At the GGA-PBE level, neutral V(Ga) (6-fold site) in Ga1 O3 Sc1 (Cm, #8) (30-atom cell) shows an average nearest-neighbor outward relaxation at the defect site of 0.361 Å and a largest host-atom relaxation distance of 0.682 Å.

At the PBE+D3(BJ) level, a neutral Se-on-Te antisite in Mo2Se3Te (P3m1) (under -1.5% of biaxial strain in the (0001) plane, 24-atom cell) shows an average nearest-neighbor outward relaxation at the defect site of -0.030 Å and a largest host-atom relaxation distance of 0.030 Å.